polar orthorhombic (Pca21) ZrO2 with Y on 6.25% of the cation sites and compensating vacancies on 1.56% of the O sites, with the dopants filling adjacent cation planes in turn, normal to the polar phase's b axis (stress-free, Zr30Y2O63 cell, uniform polarization reversal with the polar and spacer layers swapping roles) was studied in r²SCAN+rVV10, where its anion switching displacement relative to the cations (mean) equals 0.530 Å and its effective charge of an anion over its travel equals -1.97 e. Within r2SCAN, a Zn atom (bonded to 4 O at 1.96 to 2.10 Å) in amorphous oxide of Ga and Zn in the atomic ratio 1:1 (no defects, quench #2) (remark: such values missed their lab check; a learned potential made the glass) is found to have a ⁶⁷Zn C_Q of 15.8 MHz and an asymmetry parameter η of the electric field gradient tensor of 0.50. Within r²SCAN+rVV10 on rescaled r²SCAN geometries, the S_i defect in Al2Cu in I4/mcm (ground-state site, S–Al coordination number 4, sulfur uptake from H2S with H2 evolution) (remark: not checked against measurements) is found to have an energy of solution ΔE_sol (ZPE not included) of 0.47 eV and a ΔE_sol (with r2SCAN ZPE correction) of 0.39 eV. Within ωB97X-D3(BJ), gaseous Sn(GeH3)Cl3⁻ (doublet, anion of: trichloro(germyl)tin) is found to have a zero-point energy of 0.701 eV, a lowest harmonic wavenumber ν̃_min of 40 cm^-1 and a highest vibrational frequency in the harmonic approximation of 2139 cm^-1. The reaction OH* + pyrrole → NC4H4* + H2O on amorphous Al2O3 with 7.2 OH per nm² (1.11 nm² cell) was studied in r²SCAN+rVV10 (remark: one patch of a glass that a learned potential made; other bonds change too; the slab has a lower form), where its d_TS(H–O) of the bond formed in the reaction equals 1.16 Å, its d_TS(Al–N) of the bond formed in the reaction equals 2.13 Å, its N–H separation at the saddle point for the bond that breaks equals 1.39 Å, its Al–O separation at the saddle point for the bond that breaks equals 1.93 Å, its lower bound on the saddle-point imaginary frequency equals 484 cm^-1 and its ΔE_ZPE of the transition state with respect to the isolated reactants equals -0.04 eV. Within transition-state theory on r²SCAN+rVV10, the reaction CHO2* → H* + CO2 at a full inhibitor layer of HCOOH (bound by HCOOH → CHO2* + ½ H2; 7.2 per nm²) on bare molybdenum(110) (cell footprint 1.54 nm²) (remark: this method missed its lab check on layers' densities and losses; a higher saddle may lie on the way) is found to have a log10 of the site-normalised net rate (s⁻¹) at 150 °C, parallel reactions not considered of -4.9, a log10 of the site-normalised net rate (s⁻¹) at 250 °C, parallel reactions not considered of -0.8, a log10 of the site-normalised net rate (s⁻¹) at 350 °C, parallel reactions not considered of 1.8 and a log10 of the site-normalised net rate (s⁻¹) at 450 °C, parallel reactions not considered of 3.6. The Mo_Ti defect in Ti in P63/mmc was studied in RPBE on r²SCAN geometries (remark: not checked against measurements), where its solution energy of Mo relative to bulk Mo equals 0.54 eV. Within r²SCAN+rVV10, Pca2₁ ZrO2 with 3.12% Pb on cation sites, compensated by vacancies on 1.56% of O sites (0 GPa, Zr31PbO63 quasirandom supercell, single configuration) (remark: not checked against measurements) is found to have an a-axis lattice parameter of 5.286 Å, a cell parameter b of 5.056 Å and a c of 5.100 Å. B in place of one W atom 3.1 Å below the W(100) surface (B relaxes off the site) was studied in BEEF-vdW on rescaled rev-vdW-DF2 geometries (remark: the same calculation in rev-vdW-DF2 missed its lab check on pure metals), where its E_subst for B replacing W, with μ(B) = E(BH3, gas) − (3/2)E(H2, gas) and μ(W) = E(solid W) per atom equals 1.52 eV and its segregation energy ΔE_seg referenced to a like site 4.6 Å beneath the surface (negative values favour this site) equals -0.65 eV. Within r2SCAN, a Ga atom (bonded to 5 O; 2.42 Å from the defect) at an O vacancy (charge +2; the missing O was bonded to 3 Ga; nearest metals Ga at 2.3 Å, Ga at 2.4 Å, Ga at 2.7 Å, Ga at 3.0 Å and Ga at 3.3 Å) in amorphous Ga2O3 (remark: such values missed their lab check; a learned potential made the glass; the sign means little, as η is near 1) is found to have a ⁷¹Ga quadrupole coupling constant (C_Q) of 16.6 MHz and an asymmetry parameter η of the electric field gradient tensor of 0.98. Within LAK on r²SCAN geometries, an In atom (neighbours O at 2.13, 2.14, 2.16, 2.23 and 2.23 Å; nearest metal Zn at 3.09 Å; 2.7 Å from the defect) at an O vacancy (charge +1; the missing O was bonded to 4 In; nearest metals In at 2.2 Å, In at 2.3 Å, In at 2.4 Å and In at 2.7 Å) in In-Ga-Zn oxide (amorphous, 10:1:1 metal atomic ratio) (remark: a learned potential made the glass; it may ionize in a larger cell; this form is never the stable one in HSE06) is found to have an integrated s spin density within the atom's PAW sphere of 0.008 electrons, a p-electron spin moment of the atom within its PAW sphere of 0.000 electrons and a d-orbital spin population in the atom's PAW sphere of 0.000 electrons. Within r²SCAN on HSE06 geometries, Ni on Hf's site in monoclinic HfO2 in P21/c (charge 0, spin 1, about C1 symmetry, nucleus: Ni with 6 O at 1.86 to 2.18 Å, part of the defect and with the most spin) (remark: transition-metal guests' couplings missed their lab check; the ground state is unsure; much of the isotropic part may be the PAW potential's error; the orbital term is left out, and may be large) is found to have an A_iso(⁶¹Ni) of 21.8 MHz. gaseous CoCp(CO)(N2)⁺ (doublet, cation of: carbonyl(cyclopentadienyl)(dinitrogen)cobalt) was studied in ωB97X-D3(BJ), where its smallest cobalt–carbon internuclear separation (central atom to ligand) equals 1.867 Å, its longest Co–C distance from the central atom to a ligand equals 2.145 Å, its distance from central Co to ligand N equals 1.936 Å, its θ(C-Co-Cp) equals 126 °, its C–Co–N angle equals 100 ° and its cyclopentadienyl–cobalt–nitrogen angle equals 129 °. An In atom (bonded to 5 O; 2.98 Å from the defect) at interstitial H (charge +1; as a hydroxyl; nearest metals Zn at 2.5 Å, In at 2.6 Å, Zn at 2.6 Å, In at 2.8 Å and In at 3.0 Å) in low-density amorphous InGaZnO4 (4.75 g/cm³) was studied in r2SCAN (remark: not checked against measurements; a learned potential made the glass; without the cell's charged background, about 0.2 eV higher per unit of positive charge; with the core hole its sign may differ), where its initial-state In 1s binding energy relative to the average for indium in the defect-free film equals 0.70 eV and its In 1s binding energy shift in the initial-state approximation, relative to the same atom without the defect equals 0.18 eV. The Fe_i defect in zinc-blende Si0.5Ge0.5 (an ordered alloy, charge 0, spin 1, about Td symmetry, nucleus: Fe with 4 Si at 2.41 to 2.42 Å and 6 Ge at 2.80 to 2.81 Å, part of the defect and with the most spin) was studied in DD-PBE0 on HSE06 geometries (remark: transition-metal guests' couplings missed their lab check; the orbital term is left out, and may be large), where its isotropic ⁵⁷Fe hyperfine coupling constant A_iso equals -16.7 MHz and its ⁵⁷Fe dipolar hyperfine parameter A_dip (A∥ = A_iso + 2A_dip) equals 0.00 MHz. Within r²SCAN + T-matrix and Boltzmann transport, vanadium on the aluminum site in wurtzite AlN in P63mc (charge q = 0, 2S = 2, n_def = 1×10²⁰ cm⁻³) (remark: this method missed its lab check; leaves out scattering by the defect's spin or reorientation) is found to have a phonon thermal conductivity normal to the c-axis at room temperature of 196 W/(m·K) and a lattice thermal conductivity along the c axis at room temperature of 184 W/(m·K). Within r²SCAN+rVV10, the etch step (*O)2Si(OH)2 + H3PO4(g) → (*O)Si(OH)2(OPO(OH)2) + *OH (H3PO4 breaking the Si-O back bond) on OH-terminated α-quartz SiO2(0001) (geminal silanols, 9.7 OH/nm²) (computational cell spanning 1.44 nm² in the surface plane) is found to have a theoretical energy gap E_g of the thin slab with its surface states prior to the reaction of 6.46 eV, a theoretical HOMO–LUMO gap of the thin slab at the transition state, including surface states of 6.35 eV and a theoretical thin-slab band gap including surface states with the products adsorbed of 6.26 eV. Within scalar-relativistic r²SCAN, an isolated pair of neutral Cr and Pt atoms (lowest electronic state found, relative to the separate atoms) (remark: not checked against measurements; lacks spin-orbit coupling, which matters here) is found to have an interaction energy ΔE_int at 1.6 Å of 4.820 eV, an interaction energy ΔE_int at 1.8 Å of -0.489 eV and an interaction energy ΔE_int at 2 Å of -2.329 eV. Within PBEsol, Pca2₁ ZrO2 with 18.8% Y on cation sites, compensated by vacancies on 4.69% of O sites (0 GPa, Zr26Y6O61 quasirandom supercell, single configuration) (remark: the polar phase is strongly distorted; a more distorted form of the stress-free polar phase is lower) is found to have an ε_r^S (static, mean) of 30.2, an ε_∞ (mean) of 5.22, an ε_a at fixed strain (static, long axis) of 24.1, a constant-strain static dielectric constant, b-axis component of 28.3 and a static dielectric constant along the polar c axis at fixed strain of 38.2. the reaction RuCp(CO)2* → Ru(CO)2* + (Cp)* on Ru(0001) was studied in optB88-vdW//rev-vdW-DF2 (remark: this method puts whole depositions too far uphill), where its reaction energy for separately adsorbed reactants and products equals -0.08 eV. the step in which adsorbed Al(C2H5)2 and adsorbed TaCl5 react to give adsorbed Al(C2H5)2Cl and adsorbed TaCl4 on Al-terminated Al3Ta(110) was studied in harmonic transition-state theory on rev-vdW-DF2 (remark: this method missed its lab check on barriers; the program warned about an electronic state), where its common logarithm of the rate constant of the back reaction in s⁻¹ per site, at 300 °C and unit coverages equals -0.5. CH2N5⁻ dissolved in water (singlet; ligand, in any protonation state: 5-aminotetrazolate) was studied in B3LYP-D4/C-PCM with 12 explicit outer waters, where its average number of hydrogen bonds donated to outer-sphere water molecules equals 1.3 and its mean number of H-bonds accepted by the solute from the outer waters equals 5.7. Within a collision-limit estimate on ωB97M-V//PBE0-D3(BJ), the gas-phase reaction MnI → Mn + I (remark: not checked against measurements) is found to have a maximum possible log10 k∞ at 200 °C, k∞ in s⁻¹ of -6.8, a maximum possible log10 k∞ at 300 °C, k∞ in s⁻¹ of -3.2 and a maximum possible log10 k∞ at 400 °C, k∞ in s⁻¹ of -0.6. The reaction Si-CH3 + H2O → Si-OH + CH4 of one molecule with one Si-CH3 bond in hydrogenated amorphous silicon carbide (SiC:H) with 42% H (modelled as Si40C44H60) (at one 1.85 Å bond picked for a low transition state, with the attacked Si bonded to 4 C, and the leaving C to 3 H and 1 Si at angles of 105°, 111° and 116° to the bond) was studied in PBE0-D3(BJ) on r²SCAN+rVV10 geometries (remark: barely checked against measurements; the glass is a bond-switching model; probably about 0.2 eV too low, to judge by coupled cluster on molecules), where its E_TS (vs. free gas + empty glass) equals 1.75 eV and its E_a (from the molecule's lowest state next to the bond) equals 2.20 eV. the dissociation step *CCHCH2CCCHCHC → *CHCHCCCH2CHC + *C on the (111) facet of Ir was studied in rev-vdW-DF2, where its breaking C–C bond length in the transition state equals 2.13 Å, its magnitude of the imaginary vibrational wavenumber at the saddle point, slab kept rigid equals 213 cm^-1, its net Bader charge of the adsorbate at the transition state equals -1.02 e and its ZPVE correction to the forward barrier height equals -0.09 eV. Within r²SCAN on r²SCAN+rVV10 geometries, a C atom (in C5H9O2; bonded to 3 H and C; one of 2 alike) of reacted acetylacetone (enol) (turned into C5H9O2 (with H from the slab, on Si)) on Si(111) surface with each outermost Si atom capped by one H atom (adsorbed at a surface density of 0.87 × 10¹⁴ per cm²) (remark: other products may be lower) is found to have a ground-state Bader charge of C of 0.09 e, a Bader charge on C in the core-hole state, including the charge of the hole of -1.08 e and a core-hole-induced increase in the adsorbate's Bader electron count (overestimates CT) of 0.11. Within PBE0-D3(BJ), the gas-phase reaction Ru(hfac)2(CO)2 → Ru(hfac)(CO)2 + hfac (hfac: hexafluoroacetylacetonate) (remark: not checked against measurements) is found to have a ΔH_rxn at 298 K of 322.2 kJ mol⁻¹ and an entropy change on reaction at a temperature of 298 K and a pressure of 1 bar of 240 J/(mol K). Within r²SCAN+rVV10, one H2 molecule in Si36N22C28H54 model of a-SiCN:H at 39 at% H (bottleneck of one cell, d(center–nearest atom) = 2.03 Å in the unperturbed host, guest–host d_min = 2.22 Å for H···H) (remark: not checked against measurements; the glass is a bond-switching model) is found to have a permeation barrier (highest point on the lowest-barrier path through the glass, relative to the free gas) of 0.04 eV, a diffusion barrier (highest point on the lowest-barrier path through the glass, relative to the lowest-energy site) of 0.15 eV and a zero-point contribution to the permeation barrier of 0.07 eV. gaseous Ir(N2) (name: (dinitrogen)iridium) was studied in ωB97M-V without VV10//ωB97X-D3(BJ) (remark: not checked against measurements), where its electronic contribution to the mean static polarizability equals 8.96 Å^3. Within scalar-relativistic r²SCAN, an isolated neutral Ne–Lu atom pair (lowest state found, referenced to the free atoms) (remark: not checked against measurements) is found to have an interaction energy ΔE_int at 0.25 Å of 6806.2 eV, an interaction energy ΔE_int at 0.3 Å of 4394.6 eV, an interaction energy ΔE_int at 0.35 Å of 2913.3 eV, an interaction energy ΔE_int at 0.4 Å of 2000.0 eV, an interaction energy ΔE_int at 0.45 Å of 1419.6 eV and an interaction energy ΔE_int at 0.5 Å of 1031.9 eV. Within r²SCAN+rVV10, the reaction Zr-O + H2O → Zr-OH + H-O of one molecule with one Zr-O bond in ZrO2 in the amorphous state (single representative site, initially r(Zr–O) = 2.05 Å, 7 O on the attacked Zr, 3 Zr on the leaving O, angles to the bond 98°/140°, final state (FS)) (remark: a learned potential made the glass; other bonds change too; the attacked bond doesn't fully break) is found to have an atoms-in-molecules (AIM) charge on the Zr undergoing attack of 2.66 e, a net Bader charge on the departing O of -1.36 e, a Bader charge of the molecule-derived O of -1.33 e and an atoms-in-molecules (AIM) net charge of the transferred hydrogen of 0.63 e. a shorted metal-ferroelectric-metal structure of Pca2_1 Hf0.5Zr0.5O2(001) with Mo(110) as top and bottom electrodes (film: 6 cation layers, ordered alloy, single domain, electrodes: BCC Mo strained to film, interfaces: abrupt, polarization reference: cubic fluorite) was studied in TASK on r²SCAN+rVV10 geometries (remark: not checked against measurements; the film is so thin that its interfaces distort its middle), where its out-of-plane electric field E_z inside the film (negative if antiparallel to P) equals -1.2 MV/cm.